Formula	Case	Method	Remark	Shortest non-bonded adsorbate O to surface O distance [Å]
acetone adsorbed on amorphous SiO2 with 4.1 F per nm²	coverage 0.69 per nm², intact	r²SCAN+rVV10	one small patch, and a learned potential made the glass; the surface is metastable, as it has a lower form; at best metastable, as a reacted form is lower in r2SCAN+rVV10	2.75